First-principles data

BaCoCuO5Y in P4mm, tetragonal, at 300 K by r2SCAN+U -> median speed (heat carriers along the best direction) 2.5 km/s, median lifetime (heat carriers along the best direction) 4.6 ps
Pr2S5Sn in Pbam, orthorhombic, at 600 K by DFT (r2SCAN) -> median speed (heat carriers along the best direction) 1.9 km/s, median lifetime (heat carriers along the best direction) 1.6 ps
SeO2 in P212121, at 300 K by r2SCAN+rVV10 -> median speed (heat carriers along the worst direction) 1.7 km/s, median lifetime (heat carriers along the worst direction) 7.7 ps
Nb2PdS4Se2 in C2/m, monoclinic, at 600 K by r2SCAN+rVV10 -> median speed (heat carriers along the best direction) 2.6 km/s, median lifetime (heat carriers along the best direction) 8.6 ps
GeP2 in Pbam, at 600 K by r2SCAN+rVV10 -> median speed (heat carriers along the best direction) 2.5 km/s, median lifetime (heat carriers along the best direction) 13 ps
Al3AsSe3 in Cm, at 300 K by r2SCAN+rVV10 -> median speed (heat carriers along the worst direction) 1.6 km/s, median lifetime (heat carriers along the worst direction) 40 ps
LiCuO2 in C2/m, at 300 K by DFT (r2SCAN) -> median speed (heat carriers along the worst direction) 2.2 km/s, median lifetime (heat carriers along the worst direction) 4.8 ps
CrF4In in C2/m, monoclinic, at 300 K by r2SCAN+U+rVV10 -> median speed (heat carriers along the best direction) 3.2 km/s, median lifetime (heat carriers along the best direction) 0.93 ps
O6Sb2U in C2/m, monoclinic, at 600 K by r2SCAN+rVV10 -> median speed (heat carriers along the best direction) 2.1 km/s, median lifetime (heat carriers along the best direction) 2.9 ps
BiGa2Se4 in P4/nnc, tetragonal, at 300 K by r2SCAN+rVV10 -> median speed (heat carriers along the worst direction) 1.2 km/s, median lifetime (heat carriers along the worst direction) 51 ps
As2O4Zn in P4_2/mbc, tetragonal, at 600 K by DFT (r2SCAN) -> median speed (heat carriers along the worst direction) 1.8 km/s, median lifetime (heat carriers along the worst direction) 3.4 ps
MnSSe in R3m, rhombohedral, at 300 K by r2SCAN+rVV10 -> median speed (heat carriers along the worst direction) 1.4 km/s, median lifetime (heat carriers along the worst direction) 39 ps
LaMoO4 in Cmcm, at 300 K by r2SCAN+U -> median speed (heat carriers along the best direction) 2.6 km/s, median lifetime (heat carriers along the best direction) 5.5 ps
N3SbSc4 in P6_3/mmc, hexagonal, at 600 K by DFT (r2SCAN) -> median speed (heat carriers along the best direction) 2.2 km/s, median lifetime (heat carriers along the best direction) 1.9 ps
CdCl2-type NiI2 in R-3m, at 600 K by r2SCAN+U+rVV10 -> median speed (heat carriers along the worst direction) 1.1 km/s, median lifetime (heat carriers along the worst direction) 16 ps
PtS4Sn in C2/m, monoclinic, at 600 K by r2SCAN+rVV10 -> median speed (heat carriers along the best direction) 2.9 km/s, median lifetime (heat carriers along the best direction) 15 ps